At the ωB97M-V/SMD//B3LYP-D4 level, the fourth transition state in the aqueous cleavage of the Zr-O bond of Zr(OH)3-OZr(OH)3 (a cluster model of ZrO2) by H2SO4 (3 further explicit waters, etchant at 1 mol/L, its parts already together, a path on which the metal first binds the new group; at this point: Zr-O breaks) shows a WBI(Zr–O_leaving) of 0.05, an intrinsic atomic orbital (IAO) charge on the Zr center of 1.81 e and an IAO charge q(O) of the leaving atom of -0.69 e. According to ωB97M-V/SMD//B3LYP-D4, the first transition state in the aqueous cleavage of the Zr-O bond of ZrF3-OSi(OH)3 (a cluster model of a silicate of Zr) by HF (3 further explicit waters, etchant at 1 mol/L, a path on which the metal first binds the new group; at this point: Zr-F forms and H transfer) has a WBI(Zr–O_leaving) of 0.70, an intrinsic atomic orbital (IAO) charge on the Zr center of 1.86 e, an IAO charge q(O) of the leaving atom of -0.97 e and a WBI of the forming Zr–F bond of 0.08. According to ωB97M-V/SMD//B3LYP-D4, the first transition state in the aqueous cleavage of the Zr-O bond of Zr(OH)3-OZr(OH)3 (a cluster model of ZrO2) by H3PO4 (4 further explicit waters, etchant at 1 mol/L, a path on which the metal first binds the new group; at this point: Zr-O forms) has a WBI(Zr–O_leaving) of 0.45, an intrinsic atomic orbital (IAO) charge on the Zr center of 1.75 e, an IAO charge q(O) of the leaving atom of -0.82 e and a WBI of the forming Zr–O bond of 0.10. At the ωB97M-V/SMD//B3LYP-D4 level, the second intermediate in Zr–O bond cleavage of Zr(OH)3-OZr(OH)3 (ZrO2 cluster model) by HF in water (2 further explicit waters, etchant at 1 mol/L, a path on which the metal first binds the new group; at this point: with the bond whole and a new group other than water on the metal) shows a WBI(Zr–O_leaving) of 0.48, an intrinsic atomic orbital (IAO) charge on the Zr center of 1.77 e, an IAO charge q(O) of the leaving atom of -0.83 e and a bond order (Wiberg) of the new Zr–F linkage of 0.65. According to ωB97M-V/SMD//B3LYP-D4, the intermediate in the aqueous cleavage of the Zr-O bond of Zr(OH)3-OZr(OH)3 (a cluster model of ZrO2) by H3PO4 (6 further explicit waters, etchant at 1 mol/L, a path on which the metal first binds the new group; at this point: with the bond whole and a new group other than water on the metal) has a WBI(Zr–O_leaving) of 0.46, an intrinsic atomic orbital (IAO) charge on the Zr center of 1.75 e and an IAO charge q(O) of the leaving atom of -0.83 e.